DFT (r2SCAN) run on triclinic Bi₃VO₇ (No. 2) finished: occupation n_6s per Bi atom = 1.7, occupied Bi 6s band center relative to the valence band maximum = -8.07 eV, occupation n_6p per Bi atom = 1.3, occupied Bi 6p band center relative to the valence band maximum = -3.53 eV, occupation n_3d per V atom = 3.0, occupied V 3d band center relative to the valence band maximum = -3.57 eV
DFT (r2SCAN) run on monoclinic Sc₃NpS₆ (No. 11), 237Np Mössbauer spectroscopy finished: chemical isomer shift of neptunium with respect to NpAl₂ = 24 mm/s
DFT (r2SCAN) run on orthorhombic lanthanum oxynitrate (LaO(NO₃)) (No. 59) finished: crystal density = 4.65 g/cc
r²SCAN+rVV10 run on orthorhombic NaCaPaS₄ (No. 74) finished: absolute value of the nuclear quadrupole coupling constant of calcium = 1.47 MHz, highest ν_NQR(Ca) = 0.294 MHz, electric field gradient Vzz at Pa = 26.7 ×10²¹ V/m², η of the EFG at Pa = 0.72